Computed values

ZrFeF7 (C2/m, no. 12) was studied in r2SCAN+U+rVV10, where its D_calc equals 4.13 g/cm3 and its formation energy ΔEcp relative to the most competing phases equals 24 meV/atom.